Simulation summary

| Crystal | Symmetry | Case | Theory | Calculated bandgap [eV] |
|---|---|---|---|---|
| Al2Ga3N4P | R3m | -1.2% strain applied along the [0001] axis | MS-B86bl | 0.00 |